F segregant at the Σ3 (111)[1-10] STGB in bcc W, one solute atom per 0.70 nm² by r2SCAN (remark: not checked against measurements) -> FS segregation energy with the solute staying at the site exposed by cleavage, substitutional site in bulk W as zero (negative = bound) -6.49 eV